compound & space group & theory & remark & electron effective mass m* [m_e] \\
\hline
ordered Cs0.5Rb0.5InCl3 & Cm, No. 8 & AM05 & - & 1.36 \\
barium calcium tin selenide Ba2CaSnSe4 & P2/m, No. 10 & r2SCAN & doubtful & 0.45 \\
ordered In0.2Ga0.8P0.6As0.4 & R3m, No. 160 & PBEsol & - & 0.06 \\
InGa3Te4I4 & P1 & rVV10 & - & 0.31 \\
ordered BaHf0.5Zr0.5SiO5 & P-1, No. 2 & HSE06 & - & 1.02 \\
BaSr2In3Sn3H3 & R3, No. 146 & PBEsol & - & 0.20 \\
ordered K0.5Li0.5TlO & Cm, No. 8 & EV93 & - & 0.51 \\
barium titanium oxide Ba3Ti2O7 & I4/mmm, No. 139 & PBEsol & - & 0.61 \\
ordered Cd0.75Hg0.25Se0.25Te0.75 & R3m, No. 160 & r²SCAN+D3(BJ) & - & 0.06 \\
ordered Mg0.75Zn0.25Se & I-42m, No. 121 & HSE06 & - & 0.19 \\
PbLaAgSeTe2 & Cmcm, No. 63 & PBEsol & - & 0.23 \\
strontium lead tin telluride SrPb2SnTe4 & P2/m, No. 10 & PBEsol & doubtful & 0.12 \\
scandium bismuth sulfide ScBi3S6 & R-3, No. 148 & r2SCAN & - & 0.57 \\
ordered In0.5Al0.5Se & C2/c, No. 15 & r2SCAN & - & 0.26 \\
ordered Mg0.6Hg0.4Te & R3m, No. 160 & HSE06 & - & 0.10 \\
Rb4ZnSb2 & R-3m & PBEsol & - & 0.23 \\
WMo2STe3Se2 & Cm, No. 8 & r²SCAN+rVV10+SOC & - & 0.59 \\
GeZr2O6 & Cm, No. 8 & r2SCAN & - & 0.74 \\
Mg3SeO2 & Cmc2_1, No. 36 & mBJ & - & 0.33 \\
ordered Na0.5Li0.5BeBi & P-3m1, No. 164 & optB86b-vdW & - & 0.26 \\
NaAsSe2 & R3m, No. 160 & PBEsol & - & 0.14 \\
lanthanum silver oxide La3AgO6 & P2/m, No. 10 & HSE06 & - & 1.27 \\
Ba2GaSbO6 & Fm-3m, No. 225 & PBEsol & - & 0.13 \\
strontium titanium tin oxide Sr3Ti2SnO9 & P-3m1, No. 164 & PBEsol & - & 1.16 \\